First-principles data

compound & space group & system & theory & distance from the Cr atom to its nearest neighbour, P (charge +2) [Å] & distance from the Cr atom to its nearest neighbour, P (charge +1) [Å] & distance from the Cr atom to its nearest neighbour, P (charge 0) [Å] \\
\hline
ordered Ga$_{0.25}$Al$_{0.75}$P & P$\bar{4}$3m, no. 215 & Cr interstitial defect, ordered phase of the alloy & HSE06 hybrid DFT & 2.38 & 2.44 & 2.43 \\